compound  symmetry  case  functional  remark  calculated E$_{gap}$ [eV]  measured
AgAu$_{3}$Sb (silver gold antimonide)  C2/c, no. 15  -  GGA-PBEsol  -  0.00  -
SrPtCl6  R-3m  -  HSE06+D3  doubtful: it relaxed to a cell whose proportions differ from the given one's by over 8%  3.12  -
Pb4CdSe2Te3  R3m  on the lattice of Hg4CdSe2Te3  HSE  -  0.60  -
Mg$_{2}$SnS$_{4}$ (magnesium tin sulfide)  I$\bar{4}$2m, no. 121  +3.6% biaxial strain in the (100) plane  GGA-PBEsol  -  2.28  unstrained Mg2SnS4 (orthorhombic, Pnma): band gap 2.05 eV (approximate)
Ba$_{2}$Nb$_{5}$O$_{9}$ (barium niobium oxide)  P4/mmm, no. 123  +3% biaxial strain in the (001) plane, other dimensions held  WC  -  0.00  -
ε-tantalum nitride  P$\bar{6}$2m, no. 189  +1.2% shear strain between [1-100] and [11-20]  HSE  -  0.00  unstrained TaN (ε, hexagonal, P-62m): band gap 0 eV (a metal, no gap)
ZrPo  P6$_{3}$/mmc, no. 194  +1.5% uniaxial strain along [1-100]  r²SCAN  -  0.00  -
Mo$_{4}$Cu$_{3}$ intermetallic  Fmmm, no. 69  +3.6% uniaxial strain along [001], other dimensions held  HISS  -  0.00  -
Co$_{2}$AgCu intermetallic  Cm, no. 8  -  HSEsol  -  0.00  -
NbZr$_{2}$TiN$_{2}$ (niobium zirconium titanium nitride)  Amm2, no. 38  on the lattice of HfZr2TiN2  GGA-PBEsol  -  0.00  -
Sb$_{2}$InSe$_{4}$Cl  C2/m, no. 12  -  r2SCAN0  -  2.40  -
Pt$_{3}$Ni$_{4}$ intermetallic  Immm, no. 71  spins ferromagnetic  MS-B86bl  -  0.00  -
HfZr$_{2}$Ru$_{4}$Ge$_{4}$ (hafnium zirconium ruthenium germanide)  Immm, no. 71  -  HSE  -  0.00  -
Mg$_{2}$Pb$_{3}$SSe$_{4}$  R3m, no. 160  -  GW (G₀W₀@r2SCAN)  -  1.37  -
Na$_{6}$FeS$_{4}$ (sodium iron sulfide)  P6$_{3}$mc, no. 186  -  SOGGA  -  0.00  -
Li$_{2}$SrGeSe$_{4}$  I$\bar{4}$2m, no. 121  at 0.5 GPa  HSE  -  2.26  -